DFT results

Compound; Symmetry; System; Functional; Remark; E − E_bcc [meV/atom]
tetragonal Cu; No. 139; -; DFT-PBE; doubtful: it includes the strain energy of another functional's geometry; -1.54
hexagonal close-packed Mo; -; -; DFT-r2SCAN; doubtful: it includes the strain energy of another functional's geometry; 508.4
β-Co; -; Fmmm symmetry prior to relaxation; DFT-r2SCAN; doubtful: it includes the strain energy of another functional's geometry; 5.94
Ag; R-3m; -; GFN1-xTB (tight binding); -; -40.11
rhombohedral In; No. 166; -; DFT-PBEsol; doubtful: it includes the strain energy of another functional's geometry; -9.50
omega-phase Ti; -; -; DFT-r2SCAN; doubtful: it includes the strain energy of another functional's geometry; -157.1
tetragonal Ba; No. 139; -; PET-OMAD-S (machine-learned potential); -; -1.46
fcc Li; -; -; DFT-PBE; doubtful: it includes the strain energy of another functional's geometry; -5.45